Simulation summary

When an antimony-on-bismuth substitution (site 1 of 2) in a sheet of SnGeBi4Te8 (dopant: Sb, 25%) is calculated with hybrid DFT (HSE06), the E_vac − E_VBM is 5.17 eV.

When the (100) surface of Cs2Rb2OAt2 (I4/mmm) (11.3 Å film) is calculated with hybrid DFT (HSE06), the E_vac − E_VBM is 3.63 eV.

We ran LAK on the (100) surface of LaBS3 (P21/m) (20.1 Å film) and found that its E_vac − E_VBM is 5.91 eV.

We ran HSE06+D3 on an ultrathin sheet of beta-As2Te3 (3 layers thick) and found that its E_vac − E_VBM is 4.88 eV.